Within PBE0-D3(BJ), the gas-phase reaction Co(acnac)3 → Co(acnac)2 + acnac (acnac: 4-methylamino-3-penten-2-onato) is found to have a length of the Co-N bond to the dissociating ligand before dissociation of 1.941 Å, a length of the Co-O bond to the dissociating ligand before dissociation of 1.892 Å, a total Wiberg-Mayer bond index to the leaving ligand of 0.81, a Bader charge of the leaving ligand in the reactant of -0.48 e and a D<sub>e</sub> to unrelaxed fragments of 329 kJ/mol. the gas-phase reaction CoCl2(NH3) → CoCl2 + NH3 was studied in PBE0-D3(BJ), where its length of the Co-N bond to the dissociating ligand before dissociation equals 2.070 Å, its total Wiberg-Mayer bond index to the leaving ligand equals 0.31, its relaxed force constant (1/compliance constant) of the scissile bond equals 116 N/m, its Bader charge of the leaving ligand in the reactant equals 0.14 e and its D<sub>e</sub> to unrelaxed fragments equals 133 kJ/mol. Within PBE0-D3(BJ), the gas-phase reaction Co(CO)3(NO) → Co(CO)3 + NO is found to have a length of the Co-N bond to the dissociating ligand before dissociation of 1.649 Å, a total Wiberg-Mayer bond index to the leaving ligand of 1.01, a relaxed force constant (1/compliance constant) of the scissile bond of 330 N/m, a Bader charge of the leaving ligand in the reactant of -0.31 e and a D<sub>e</sub> to unrelaxed fragments of 259 kJ/mol.